Computed values

With PET-MAD-S 1.6 (machine-learned potential), we obtain for Ga₄Al₃Zn (Cm) an incompressibility of 67 GPa.
Calculations on GaAl₂As₂P (Cm) with PBE yield an incompressibility of 70 GPa.
With PET-OMat-S (machine-learned potential), we obtain for Al4PN3 (P-43m) an incompressibility of 155 GPa.
With rVV10, we obtain for ordered GeS₀.₂₅Se₀.₇₅ (Pm) an incompressibility of 28 GPa.
With PBEsol, we obtain for PdNiSi2 (Pmmn) an incompressibility of 176 GPa.
Calculations on YTaO₄ (P2₁/c) with SevenNet-0+D3(BJ) (machine-learned potential) yield an incompressibility of 176 GPa.
Calculations on Sc₆In₂CN (Fm-3m) with r2SCAN yield an incompressibility of 109 GPa.
Calculations on ordered Al₀.₇₅Ga₀.₂₅P (P-43m) with PET-MAD-S 1.6 (machine-learned potential) yield an incompressibility of 80 GPa.
With PET-OMat-S (machine-learned potential), we obtain for CrMnAlSb (P2₁) an incompressibility of 115 GPa.
Calculations on In3P2As (I-4m2) with PBE yield an incompressibility of 55 GPa.
Calculations on CdBi₂O₆ (Pmn2₁) with MACE-MPA-0+D3(BJ) (machine-learned potential) yield an incompressibility of 95 GPa.
Calculations on HfVO₄ (P2₁/m) with SevenNet-l3i5 (machine-learned potential) yield an incompressibility of 106 GPa.